formula	symmetry	system	theory	remark	result
diamond cubic Si	Fd-3m	N on Si's site next to a vacancy of Si, charge 0, spin 1/2, about Cs symmetry, nucleus: Si with 4 Si at 2.34 to 2.38 Å, 5.9 Å from the atom with the most spin, mean of 2 alike	hybrid DFT (HSE06)	-	net unpaired spin inside the atomic Voronoi polyhedron 0.026 electrons; s contribution to the site's PAW-sphere spin magnetisation 0.002 electrons; p-orbital spin population in the atom's PAW sphere 0.011 electrons
Mn at the Σ3 (112)[1-10] symmetric tilt grain boundary (coherent twin) in bcc Mo	-	substituting for Mo, 2.74 solute atoms per nm²	LDA + Landauer transport	the same calculation in r2SCAN missed its lab check on pure metals' clean boundaries; the functionals differ widely on the added resistance; what a magnetic solute adds depends strongly on the functional; the functionals differ on the solute's moment; may not be converged	solute-induced increase in specific grain boundary resistance 0.054 fΩ m²; resistance-area product 0.692 fΩ m²; mean electron reflection probability 46.5 %; G/A (Landauer) 0.6715 ×10¹⁵ S/m²
YPd	Cmcm	(111) top surface, current in that plane and perpendicular to [1-10], single crystal with fully diffuse surfaces	r2SCAN + a Boltzmann size-effect model	not checked against measurements; its bulk resistivity comes from a calculation that missed its lab check	thin-film resistivity at 295 K and 5 nm thickness 26.0 μΩ cm; thin-film resistivity at 295 K and 10 nm thickness 19.6 μΩ cm; thin-film resistivity at 295 K and 20 nm thickness 16.1 μΩ cm
intermediate in the aqueous oxidation of the Ge-Ge bond of GeH(OH)2-GeH3 (a cluster model of germanium) by H2O2	-	3 further explicit waters, etchant at 1 mol/L, multistep oxidation; at this point: adduct	ωB97M-V/SMD//B3LYP-D4	-	Ge-Ge Wiberg bond order (bond to the leaving group) 0.91; IAO charge on the central Ge atom 1.02 e; IAO atomic charge on the departing Ge atom 0.22 e
gaseous ZrCl4(AsH3)	-	name: (arsine)tetrachlorozirconium	binary-encounter-Bethe (BEB) theory on Hartree-Fock orbitals with an ωB97M-V threshold	not checked against measurements; Hartree-Fock's electronic state may differ from DFT's	total electron ionization cross section at 12 eV 0.238 Å²; total electron ionization cross section at 15 eV 2.08 Å²; total electron ionization cross section at 20 eV 7.43 Å²; total electron ionization cross section at 30 eV 14.1 Å²; total electron ionization cross section at 50 eV 19.3 Å²; total electron ionization cross section at 70 eV 20.2 Å²
WCl5 adsorbed on bare α-Al2O3(0001)	-	coverage 0.73 per nm², reacted: split into WCl4 (on Al and O) and Cl (on Al), 1 W-Cl bond opened	r2SCAN+rVV10	not checked against measurements; other products may be lower	E_ads for reactive adsorption from the gas phase (negative if exothermic) -3.41 eV
amorphous InGaZnO_x (In/Ga/Zn molar ratio 3/2/1)	-	In atom (bonded to 6 O; to 5 O without the defect; 3.95 Å from the defect) at interstitial H (charge -1; as a hydroxyl; nearest metals Zn at 2.6 Å, Ga at 2.6 Å, In at 2.8 Å, Ga at 2.9 Å and Zn at 3.3 Å)	HSE06 on r2SCAN geometries	such values missed their lab check, which had only other elements; a learned potential made the glass; metals trap two of the electrons, and in HSE06 such forms are almost never as stable as charge +1; includes a lasting rearrangement of the glass	C_Q(¹¹⁵In) 236 MHz
hydroxylated wurtzite-structure ZnO(0001) with 5.6 bridging OH per nm², following replacement of 1.8 OH per nm² with F	-	1.08 nm² cell	r2SCAN+rVV10	the polar slab has an unscreened field	average Bader charge, before surface modification, on surface Zn atoms that receive 1 added F 1.32 e; mean Bader charge of surface Zn bonded to 1 added F, after modification 1.33 e; avg. Zn-O back bond length, surface before modification, intact bonds, surface Zn with 1 added F 2.037 Å; dbb(Zn–O), mean over intact back bonds, after modification, surface Zn bonded to 1 added F 2.024 Å
clean TiN(100) slab	-	C atom (bonded to 3 H and C) of intact adsorbed EtI, coverage 0.86 per nm²	r2SCAN on r2SCAN+rVV10 geometries	-	Bader charge on C in the ground state 0.01 e; final-state Bader charge of C, including the core-hole charge -1.14 e; adsorbate Bader electron gain in the core-hole state (overstates charge transfer) 0.75
amorphous In-Ga-Zn oxide (In:Ga:Zn = 10:1:1)	-	O atom (of a hydroxyl; neighbours In at 2.16 Å (which has 6 O), In at 2.16 Å (6 O), Zn at 2.39 Å (5 O); H at 0.985 Å; 0.98 Å from the defect) at interstitial H (charge +1; as a hydroxyl; nearest metals Zn at 2.2 Å, In at 2.5 Å, In at 2.6 Å, In at 2.7 Å and In at 2.9 Å)	r2SCAN with a full core hole	such values missed their lab check; a learned potential made the glass	E_onset(with defect) − E_onset(without defect) for the same atom's O K-edge absorption 2.35 eV; O K-edge absorption centroid shift relative to the same atom without the defect 1.06 eV
w-aluminum nitride	-	H_i defect, charge +1, no free-carrier scattering, 1e20 defects/cm³, averaged over directions	HSE06 (partly with r2SCAN force constants) + T-matrix and Boltzmann transport	the same calculation in r2SCAN missed its lab check on dopants that give free carriers; the defect's scattering is probably a little low; rough, as an atom is too loosely held to be harmonic	reduction in lattice thermal conductivity at 300 K 61 %; defect contribution to the thermal resistivity at 300 K 4.6 m K/kW
isolated system of one neutral iron atom and one neutral molybdenum atom	-	lowest electronic state found	scalar-relativistic r2SCAN	-	HOMO level at 1.2 Å separation -2.37 eV; HOMO level at 1.3 Å separation -2.70 eV; HOMO level at 1.4 Å separation -2.93 eV; HOMO level at 1.5 Å separation -3.09 eV; HOMO level at 1.6 Å separation -3.20 eV; HOMO level at 1.8 Å separation -3.63 eV
a-In-Ga-O (cation ratio In:Ga = 3:1)	-	O atom (neighbours Ga at 1.86 Å (which has 4 O), In at 2.13 Å (5 O), In at 2.21 Å (5 O); 2.43 Å from the defect) at an O vacancy (charge +2; the missing O was bonded to 3 In and 1 Ga; nearest metals In at 2.2 Å, Ga at 2.3 Å, In at 2.3 Å, In at 2.8 Å and Ga at 3.1 Å)	HSE06 on r2SCAN geometries	such values missed their lab check; a learned potential made the glass; the sign means little, as η is near 1	C_Q(¹⁷O) 4.73 MHz; asymmetry parameter of the nuclear quadrupole interaction 0.99
elementary step *RuO → *Ru + *O on Ru(10-11)	-	-	r2SCAN+rVV10//rev-vdW-DF2	the same calculation in rev-vdW-DF2 missed its lab check	ETS − EIS, with the adsorbed reactant as initial state 0.25 eV
SrPtSi	P213	r2SCAN structure	hybrid DFT (HSE06)	-	resistivity–mean free path product, constant-λ approximation 41.4 ×10⁻¹⁶ Ω m²
bilayer of α-In2Se3 (fourfold side down) on α-In2Se3 (fourfold side up) midway between AcBbA BcCaB and AcBbA CaAbC stacking	-	at +2% biaxial strain, sites lettered from the bottom, anions in capitals	r2SCAN+rVV10	not checked against measurements; a layer's own planes slip at some shifts, so it may keep its form only by symmetry	ΔE_stack vs. AcBbA BcCaB 23.16 meV per unit cell; interlayer spacing d (between the facing atomic planes) 3.244 Å